DFT results

Compound	Functional	Result
O adsorbed on monolayer Pt on Au(111)	the mean of r²SCAN and BEEF-vdW	ΔE_ads(O, θ = 1/4 ML) -1.51 eV; adsorption energy of oxygen on increasing the coverage from 1/4 to 1/2 ML -0.93 eV; incremental adsorption energy of O from 1/2 to 1 ML coverage 0.371 eV; work function at 1/4 ML relative to the clean surface -0.081 eV; perpendicular O–substrate stretch at θ = 1/4 ML 386 cm^-1; energy to exchange the top two layers with adsorbed oxygen 0.39 eV/atom
O adsorbed on monolayer Ti on Re(0001)	PET-MAD (a learned potential)	ΔE_ads(O, θ = 1/4 ML) -6.39 eV; adsorption energy of oxygen on increasing the coverage from 1/4 to 1/2 ML -6.47 eV; incremental adsorption energy of O from 1/2 to 1 ML coverage -5.81 eV; perpendicular O–substrate stretch at θ = 1/4 ML 523 cm^-1
oxygen on a monolayer of Ru on Rh(111) at +0.7% strain	BEEF-vdW (VASP)	ΔE_ads(O, θ = 1/4 ML) -2.78 eV; work function at 1/4 ML relative to the clean surface 0.24 eV; perpendicular O–substrate stretch at θ = 1/4 ML 470 cm^-1
oxygen adlayer on a Mg(0001) slab strained by -0.5%	PET-MAD (a learned potential)	ΔE_ads(O, θ = 1/4 ML) -5.57 eV; adsorption energy of oxygen on increasing the coverage from 1/4 to 1/2 ML -5.81 eV; incremental adsorption energy of O from 1/2 to 1 ML coverage -5.81 eV; perpendicular O–substrate stretch at θ = 1/4 ML 267 cm^-1
oxygen adlayer on a Ni(111) slab strained by +4.85%	the mean of r²SCAN and BEEF-vdW	ΔE_ads(O, θ = 1/4 ML) -2.58 eV; adsorption energy of oxygen on increasing the coverage from 1/4 to 1/2 ML -1.82 eV; incremental adsorption energy of O from 1/2 to 1 ML coverage -0.476 eV; perpendicular O–substrate stretch at θ = 1/4 ML 443 cm^-1; energy to exchange the top two layers with adsorbed oxygen 0.00 eV/atom
oxygen on W(110) at -4.9% strain	PET-MAD (a learned potential)	ΔE_ads(O, θ = 1/4 ML) -4.66 eV; adsorption energy of oxygen on increasing the coverage from 1/4 to 1/2 ML -4.78 eV; incremental adsorption energy of O from 1/2 to 1 ML coverage -4.17 eV; perpendicular O–substrate stretch at θ = 1/4 ML 544 cm^-1
oxygen on Co(0001) at +4% strain	r²SCAN (our DFT code, four layers)	ΔE_ads(O, θ = 1/4 ML) -2.94 eV; adsorption energy of oxygen on increasing the coverage from 1/4 to 1/2 ML -2.22 eV; work function at 1/4 ML relative to the clean surface 0.50 eV; perpendicular O–substrate stretch at θ = 1/4 ML 467 cm^-1
oxygen on two atomic layers of platinum supported on the (111) face of iridium	r²SCAN (VASP, four layers)	ΔE_ads(O, θ = 1/4 ML) -0.853 eV; adsorption energy of oxygen on increasing the coverage from 1/4 to 1/2 ML -0.355 eV; work function at 1/4 ML relative to the clean surface 0.06 eV; perpendicular O–substrate stretch at θ = 1/4 ML 500 cm^-1
oxygen on Be(0001) at +4% strain	PET-MAD (a learned potential)	ΔE_ads(O, θ = 1/4 ML) -4.80 eV; adsorption energy of oxygen on increasing the coverage from 1/4 to 1/2 ML -5.23 eV; incremental adsorption energy of O from 1/2 to 1 ML coverage -5.00 eV; perpendicular O–substrate stretch at θ = 1/4 ML 393 cm^-1
oxygen on a monolayer of Pt on Sc(0001)	PET-MAD (a learned potential)	ΔE_ads(O, θ = 1/4 ML) -7.45 eV; adsorption energy of oxygen on increasing the coverage from 1/4 to 1/2 ML -6.63 eV; incremental adsorption energy of O from 1/2 to 1 ML coverage 5.75 eV; perpendicular O–substrate stretch at θ = 1/4 ML 251 cm^-1
O/Al(111)	r²SCAN (VASP, free layers: 2, k points: 12, layers: 4)	ΔE_ads(O, θ = 1/4 ML) -4.61 eV; adsorption energy of oxygen on increasing the coverage from 1/4 to 1/2 ML -4.95 eV; work function at 1/4 ML relative to the clean surface -0.13 eV; perpendicular O–substrate stretch at θ = 1/4 ML 381 cm^-1
oxygen on Ta(110)	r²SCAN (our DFT code, free layers: 2, k points: 12, layers: 4, vacuum ang: 18)	ΔE_ads(O, θ = 1/4 ML) -5.29 eV; work function at 1/4 ML relative to the clean surface -0.44 eV
oxygen on Pt(111) at +5% strain	r²SCAN (our DFT code, four layers)	ΔE_ads(O, θ = 1/4 ML) -1.67 eV; adsorption energy of oxygen on increasing the coverage from 1/4 to 1/2 ML -1.28 eV; incremental adsorption energy of O from 1/2 to 1 ML coverage -0.262 eV; work function at 1/4 ML relative to the clean surface 0.13 eV
oxygen on a monolayer of Ir on Os(0001)	PET-MAD (a learned potential)	ΔE_ads(O, θ = 1/4 ML) -2.56 eV; adsorption energy of oxygen on increasing the coverage from 1/4 to 1/2 ML -2.09 eV; incremental adsorption energy of O from 1/2 to 1 ML coverage -0.644 eV; perpendicular O–substrate stretch at θ = 1/4 ML 462 cm^-1
oxygen on -2.5%-strained W_ML/Ti/Nb(110)	PET-MAD (a learned potential)	ΔE_ads(O, θ = 1/4 ML) -5.40 eV; adsorption energy of oxygen on increasing the coverage from 1/4 to 1/2 ML -5.07 eV; incremental adsorption energy of O from 1/2 to 1 ML coverage -4.21 eV; perpendicular O–substrate stretch at θ = 1/4 ML 496 cm^-1
oxygen on a monolayer of Mo on Ir on Mo(110) at -3% strain	PET-MAD (a learned potential)	ΔE_ads(O, θ = 1/4 ML) -5.37 eV; adsorption energy of oxygen on increasing the coverage from 1/4 to 1/2 ML -4.93 eV; incremental adsorption energy of O from 1/2 to 1 ML coverage -4.23 eV; perpendicular O–substrate stretch at θ = 1/4 ML 492 cm^-1